Simulation summary

With ωB97M-V with measured sublimation enthalpies and rev-vdW-DF2's formation energy of the solid, we obtain for the reaction Nb(CH3O)5(g) + 2 SiH4(g) → NbSi2(s) + 5 CO(g) + 23/2 H2(g) (remark: this method missed its lab check) a reaction enthalpy at 298 K of 5.70 eV.

With rev-vdW-DF2, we obtain for the band of the As-H stretch of AsH2 bonded to Ge (the lower in wavenumber of 2 such; one mode per cell) at the reacting site after the step AsH3(g) → AsH2* + H* (at neighbouring atoms of two dimers in one row (bare Ge and bare Ge)) on pristine Si(001)(2×1) (2.4 nm² surface cell) (remark: the product may have lower forms) a harmonic wavenumber of 2022 cm-1.

With harmonic transition-state theory on rev-vdW-DF2, we obtain for the MoSi2(10-11) surface reaction SiCl2* → SiCl* + Cl* (hexagonal crystal structure, Si-terminated slab) (remark: this method missed its lab check on barriers; the saddle has no imaginary mode on a rigid slab; the surface itself rearranges) a log10 of the forward rate constant in s⁻¹ (200 °C) of 10.0, a log10 of the forward rate constant in s⁻¹ (300 °C) of 10.4, a log10 of the forward rate constant in s⁻¹ (400 °C) of 10.6, a log10 of the backward rate constant in s⁻¹ (300 °C, per site at unit coverages) of 6.5 and a log10 of the reaction probability per collision from the gas (300 °C) of 0.0.

With DFT-LDA, we obtain for wurtzite ZnO with Hf on 2.08% of the cation sites and compensating vacancies on 2.08% of the cation sites (stress-free, one quasi-random Zn46HfO48 cell) (remark: not checked against measurements) an electromechanical coupling kt² of 10.5 %.

With rev-vdW-DF2 with spin-orbit coupling, we obtain for a 4-layer stack of BN in Ab Ca Ac Ca stacking (stacking written from the bottom layer up, anion sites capitalized) (remark: not checked against measurements) a share of the conduction band minimum on layer 1 from the bottom of 13 %, a share of the conduction band minimum on layer 2 from the bottom of 34 %, a share of the conduction band minimum on layer 3 from the bottom of 40 % and a share of the conduction band minimum on layer 4 from the bottom of 13 %.

With RPBE//r2SCAN+rVV10, we obtain for the reaction PhSH → S* + C6H5* + H* (in which further bonds part too; PhSH = benzenethiol) on bare Ru(0001) (1.01 nm² cell) (remark: not checked against measurements; other bonds change too) a reaction energy (from the separated reactants to the adsorbed products) of -2.81 eV.

With rev-vdW-DF2 on r2SCAN+rVV10 geometries, we obtain for single Hf atom on free-standing graphene with a C monovacancy (remark: the same calculation in r2SCAN+rVV10 missed its lab check) a binding energy (at its deepest site, against the free atom, positive if bound) of 8.74 eV, an energy relative to the free atom (at the transition state for passing through) of -3.59 eV, an energy relative to an adatom on the pristine sheet (at its deepest site) of -7.12 eV and an energy relative to an adatom on the pristine sheet (at the transition state for passing through) of -1.98 eV.

Calculations on Sr-substituted TiO2 in the brookite phase (1 Sr replacing Ti, 1 O vacancy, 16-f.u. cell) (most stable configuration found, fully relaxed cell, P1 symmetry) with HSE06 on r2SCAN+rVV10 geometries (remark: not checked against measurements; the brookite cell is partly reconstructed; the brookite cell's phonons weren't tested) yield a calculated band gap of 4.1 eV.